formula & space group & system & theory & result \\
\hline
Hg6Sn2Se7Te & No. 6 & - & DFT-LDA & computed energy band gap 0.00 eV \\
PbFCl & No. 194 & uniaxial strain ∥ [0001]: +1%, transverse dimensions constant & SCAN & directionally averaged hole effective mass (harmonic mean) 0.899 m_0; strain energy per atom 0.055 meV atom⁻¹; uniaxial stress (tension positive) 0.482 GPa \\